Calculated properties

gaseous MnCp(CO)(NH3), name: ammine(carbonyl)(cyclopentadienyl)manganese; B2GP-PLYP-D3(BJ)//ωB97X-D3(BJ) (remark: a ground state's spin is unsure; spin-contaminated); E_elec(S = 2) − E_elec(S = 1): 0.04 eV